DFT results

| Crystal | Space group | System | Method | Result |
|---|---|---|---|---|
| MgZn3Te4(102) surface | #121 | - | the study of adsorption in HSE06 (starting from r2SCAN+rVV10's structures) | HSE06 adsorption energy of O 1.59 eV; HSE06 adsorption energy of S 0.45 eV; oxygen adsorption energy minus sulfur adsorption energy with the HSE06 hybrid functional 1.15 eV |
| Na2In2GeSe6 | #9 | - | r2SCAN+rVV10 | E_f -0.82 eV/atom |
| Si2(CN2)N2 | #5 | non-spin-polarized | r2SCAN+rVV10 | E_f -0.81 eV/atom |
| half-Heusler ZrNiSn | #216 | neutral nickel monovacancy (VNi) | r2SCAN | total magnetic moment change ΔM upon vacancy formation 0.00 Bohr magnetons |